{"formula": "SnZrSe₂Te₂", "sg": "Cm, monoclinic", "case": "(100) plane strained biaxially by -2.4%", "xc": "r2SCAN+D3(BJ)", "average volume per atom [Å³ per atom]": 28.6}
{"formula": "V₂Co₄PtGeSi₄", "sg": "I4mm, tetragonal", "case": "external pressure of 2.5 GPa", "xc": "r2SCAN", "average volume per atom [Å³ per atom]": 11.6}
{"formula": "ZrAs2O6F2", "sg": "P-3m1", "case": "+1.2% uniaxial strain along [0001]", "xc": "r2SCAN+D3(BJ)", "remark": "doubtful: it relaxed to a cell whose proportions differ from the given one's by over 8%", "calculated direct gap E_g,dir [eV]": 4.450}
{"formula": "Mg₂In₂O₅", "sg": "P6₃/mmc, hexagonal", "xc": "PBEsol", "effective mass of electrons [m0]": 0.24}
{"formula": "Ag3CuS2", "sg": "I41/a", "case": "-0.8% biaxial strain in the (001) plane", "xc": "DD-r2SCANH", "photon energy at which the absorption coefficient reaches 10 μm⁻¹ [eV]": 2.568, "reflectance at 589 nm [%]": 28.77, "index of refraction at 589 nm": 3.301, "index of refraction at 193 nm": 1.969, "extinction coefficient k at 193 nm": 1.681}
{"formula": "In2Ga3P4As", "sg": "Cm", "case": "+2% uniaxial strain along [100], other dimensions held", "xc": "r2SCAN", "calculated direct gap E_g,dir [eV]": 1.040}
{"formula": "ZrNbFe₂P₂", "sg": "Pmn2₁, orthorhombic", "case": "[001]–[010] shear strain: +4.5%", "xc": "r2SCAN", "average nearest-neighbor distance [Å]": 2.361, "d_min(Fe–first shell) [Å]": 2.217, "maximum distance from Fe to its first-shell neighbors [Å]": 2.534}
{"formula": "Nb₇Mo", "sg": "I4/mmm, tetragonal", "xc": "GFN1-xTB (tight binding)", "G_Hill [GPa]": 41.15, "Hill Young's modulus E_H [GPa]": 109.9, "single-crystal elastic constant C11 [GPa]": 170.3, "single-crystal elastic constant C12 [GPa]": 73.62, "single-crystal elastic constant C13 [GPa]": 90.25, "single-crystal elastic constant C33 [GPa]": 155.8}
{"formula": "Mn₂Fe₃Pt₂Ni₃", "sg": "P4/mmm, tetragonal", "xc": "PBEsol", "remark": "doubtful", "lattice constant a [Å]": 2.641, "c-axis length [Å]": 17.45, "mass per unit volume [g/cm^3]": 11.51, "average nearest-neighbor distance [Å]": 2.515}
{"formula": "orthorhombic beryllium silicon nitride", "case": "-0.8% uniaxial deformation along [010]", "xc": "HSE06@PBE", "calculated bandgap [eV]": 6.46}
{"formula": "K4HClBr2", "sg": "P2/m", "xc": "PET-OMAD-S (machine-learned potential)", "remark": "without LO-TO splitting", "highest optical phonon frequency at Γ [cm^-1]": 468}
{"formula": "Mg2Hg2SSe3", "sg": "P3m1", "xc": "PET-MAD-S 1.6 (machine-learned potential)", "lowest zone-centre optic mode frequency (negative when imaginary) [cm^-1]": 24.40}
{"formula": "LiAs₃O₈", "sg": "C2/m, monoclinic", "case": "(001) plane strained biaxially by -3%", "xc": "r2SCAN", "maximum distance from O to its first-shell neighbors [Å]": 1.834, "strain component in the direction normal to (001) [%]": 2.552}
{"formula": "barium hexafluoronickelate(IV)", "sg": "R3̄m, rhombohedral", "case": "biaxially strained by +4.5% in the (0001) plane, cell otherwise fixed", "xc": "r2SCAN", "remark": "doubtful", "harmonic mean of the directional hole effective masses [m0]": 5.705}
{"formula": "RuCo8", "sg": "I4/mmm", "xc": "SevenNet-l3i5 (machine-learned potential)", "average volume per atom [Å³ per atom]": 11.3}
{"formula": "Nb₃Cr₂Mo₄", "sg": "P3̄m1, trigonal", "xc": "PBEsol", "bulk elastic modulus [GPa]": 239}
{"formula": "Y₃Tl", "sg": "Pm3̄m, cubic", "case": "(111) plane strained biaxially by -0.75%", "xc": "r2SCAN", "DOS within ~0.2 eV of E_F [states/eV per atom]": 1.476, "⟨v_F⟩ [10⁵ m/s]": 2.304, "strain energy per atom [meV/atom]": 0.908, "average in-plane normal stress (+ tensile, − compressive) [GPa]": -0.739}
{"formula": "Ni₅PbGe", "sg": "P4/mmm, tetragonal", "case": "at the lattice parameters of Pt₅PbGe", "xc": "PBEsol+SOC", "DOS within ~0.2 eV of E_F [states/eV per atom]": 0.485}
{"formula": "SbN₉", "sg": "R3̄, rhombohedral", "case": "external pressure of 2 GPa", "xc": "HSE12s", "calculated direct gap E_g,dir [eV]": 3.569, "median photon energy hν for optical transitions [eV]": 6.660}
{"formula": "AlSiSb", "sg": "P3̄m1, trigonal", "xc": "r2SCAN+rVV10", "remark": "doubtful: it includes the strain energy of another functional's geometry", "formation enthalpy [eV/atom]": 0.07}
{"formula": "Ti₂FePdSb₂", "sg": "I4̄2d, tetragonal", "case": "external pressure of 10 GPa", "xc": "HSE06", "relative change in volume ΔV/V_0 [%]": -5.571}
{"formula": "CsAlS₂", "sg": "C2/c, monoclinic", "case": "at the lattice parameters of CsAlSe₂", "xc": "r2SCAN", "effective mass of electrons [m0]": 0.35}
{"formula": "Ba₃NiO₄", "sg": "R3̄c, rhombohedral", "xc": "HSE06", "maximum site-projected spin moment [Bohr magnetons]": 1.476}
{"formula": "B2 HfIr", "sg": "Pm3̄m, cubic", "xc": "r2SCAN", "average volume per atom [Å³ per atom]": 17.4}